Computed values

Within r²SCAN, La4IrO7 (C2/m) (remark: the magnetic order is undecided) is found to have a magnetic moment per atom of 0.03 μB/atom. Ca₆MnO₈ (#225) was studied in r²SCAN, where its formation energy per atom equals -3.01 eV per atom. Within r2SCAN+rVV10, Cd2AsI (Pna21) is found to have a κL along the highest-κ direction at 300 K (r2SCAN, BTE) of 0.51 W/(m·K). Within r²SCAN, a (111) slab of Sr₂Au₅Zn₅ (#47) is found to have a work function φ of 3.94 eV. A (021) slab of CaCuAl₄ (#63) was studied in r2SCAN+rVV10, where its surface formation energy equals 1.25 J/m^2. Within the Bethe-Salpeter equation for an X-ray absorption spectrum (on r2SCAN's bands), Sr₂GaGeP (#11) is found to have a σ_abs at the first P K-edge XAS peak (BSE) of 0.16 Mb. Within r²SCAN, YScAl (P63/mmc) (remark: the magnetic order is undecided) is found to have a magnetic moment per atom of 0.20 μB/atom. Within r²SCAN, Al₂SeS₂ (#109) is found to have a κL along the highest-κ direction at 300 K (r2SCAN, BTE) of 5.52 W/(m·K).